compound  case  functional  remark  Gibbs free energy change from the isolated reactants to transition state 3 (silicon–nitrogen bond scission) at 25 °C [kJ/mol]  Gibbs free energy change from the separated reactants to the product complex at 25 °C [kJ/mol]
aqueous cleavage of the Si-N bond of Si(NHSiH3)2F-NHSiH3 (a cluster model of silicon nitride) by NH2OH (by its O)  3 further explicit waters, etchant at 1 mol/L, associative path  PBE0-D3(BJ)/SMD//B3LYP-D4  this method missed its lab check  45.1  1.2